DFT results

Formula  Space group  Case  Method  Remark  Result  experiment
K$_{4}$RuN$_{6}$O$_{12}$  R$\bar{3}$, no. 148  neutral ruthenium interstitial (Ru$_{i}$), simulation box of 46 atoms  DFT-r2SCAN  -  largest shift of a host atom 1.929 Å  -
Ti-Pt-Cu-Al compound TiPt$_{2}$CuAl$_{2}$  P2/m, no. 10  -  rev-vdW-DF2  -  density of states within about 0.4 eV of the Fermi level 0.445 states/eV per atom  -
Al$_{2}$Ti$_{2}$GeO$_{9}$  C2/m, no. 12  oxygen-site phosphorus (PO) (site 3 of 7), site fraction 1/18  DFT-r2SCAN  -  substitution energy 4.73 eV  -
PtGe$_{2}$ (platinum digermanide)  Fm$\bar{3}$m, no. 225  (111) surface, 10.4-Å-thick slab  TM  -  calculated band gap 0.00 eV  bulk PtGe2 (Pnnm): band gap 0 eV (metallic, no gap)
Cs2SrZn2S4  C2/m  (010) surface, 8.1 Å film  HISS  -  calculated smallest direct gap 2.856 eV  -
Zr-Ti-Nb compound ZrTi$_{3}$Nb$_{3}$  P2$_{1}$/m, no. 11  -  DFT-r2SCAN  -  volume 18.4 Å³ per atom  -
Ni-Ga compound Ni$_{3}$Ga$_{7}$  Im$\bar{3}$m, no. 229  neutral nickel interstitial (Ni$_{i}$), 40-atom host supercell, Ga-rich regime  PET-OMat-S (machine-learned potential)  -  defect formation energy 1.03 eV  -
6H-silicon carbide  -  silicon-site chromium (CrSi) (site 3 of 3), site fraction 1/24  DFT-r2SCAN  -  calculated widest gap near the Fermi level 1.409 eV; calculated gap between filled and empty levels 1.409 eV  undoped SiC (6H, P63mc): band gap 2.86 eV (298 K, indirect)
Sc-Zr-Ru-In compound ScZrRuIn  P4mm, no. 99  (110) surface, 11.4-Å-thick slab  DFT-HSE06  -  calculated band gap 0.00 eV  -
GeSiCSn  Cm, no. 8  germanium-site indium (InGe) (site 1 of 3), site fraction 1/6  MACE-MPA-0 (machine-learned potential)  -  substitution energy 0.61 eV  -
Heusler LiIrGa$_{2}$  -  gallium-site tin (SnGa), site fraction 1/16  vdW-DF-C09  -  density of states within about 0.4 eV of the Fermi level 0.408 states/eV per atom  -
titanium tantalum antimonide (Ti$_{5}$TaSb$_{2}$)  P$\bar{4}$m2, no. 115  neutral titanium-on-antimony antisite (TiSb), 32-site supercell, all Δμ = 0 relative to the elemental phases  DFT-r2SCAN  -  defect formation energy 1.40 eV  -
CaMg3Zn  P21/m  (010) surface, 6.4 Å film  MACE-MPA-0 (machine-learned potential)  -  surface energy 0.69 J/m²  -
calcium platinum silicide (CaPtSi)  P2$_{1}$3, no. 198  (001) surface, 6.3-Å-thick slab  DFT-HSE06  -  work function 3.82 eV  -
In$_{4}$P$_{3}$As  Pmm2, no. 25  neutral indium vacancy (VIn) (next to 4 P), 32-site supercell, all Δμ = 0 relative to the elemental phases  SevenNet-0 (machine-learned potential)  -  defect formation energy 2.48 eV  -
Mg-La-In compound Mg$_{2}$La$_{8}$In  C2/m, no. 12  -  SOGGA  -  density of states within about 0.4 eV of the Fermi level 1.196 states/eV per atom  -
RhAsP  P2$_{1}$/c, no. 14  (001) surface, 11.0-Å-thick slab  DFT-HSE06  -  work function 4.99 eV  -
Mo4S5Se3  P3m1  neutral Se-on-S antisite (site 1 of 5), 36-atom cell  TASK  -  calculated gap between filled and empty levels 0.090 eV  -
calcium tin sulfide (CaSn$_{2}$S$_{3}$)  I4/mmm, no. 139  -  DFT-HSE06  -  lattice constant a 4.089 Å; lattice constant c 17.41 Å; density 4.263 g/cm³; mean distance to the nearest neighbour 2.848 Å; shortest distance between two atoms 2.833 Å  -
strontium calcium silicide (SrCaSi)  P31m, no. 157  silicon-site gallium (GaSi) (next to 6 Ca and 3 Sr), site fraction 1/9  SOGGA  doubtful  net spin moment of the cell 0.221 μB; largest spin moment on one atom 0.008 μB  -
Ti-Mn-Pd compound TiMnPd$_{14}$  P4/mmm, no. 123  neutral hydrogen at an interstitial site (H$_{i}$), 32-site supercell, all Δμ = 0 relative to the elemental phases  DFT-r2SCAN  -  defect formation energy 0.03 eV  -
Ta8Cr15Mo  R-3m  -  DFT-r2SCAN  -  lattice constant a 9.790 Å; lattice constant c 12.02 Å  -
La$_{6}$Sn$_{2}$NO  Fm$\bar{3}$m, no. 225  nitrogen-site arsenic (AsN), site fraction 1/4  mBEEF  doubtful: it includes the strain energy of another functional's geometry  substitution energy 2.34 eV  -
Ti2Rh3Cu  P-3m1  (10-10) surface, 11.1 Å film  rev-vdW-DF2  -  work function 4.24 eV  -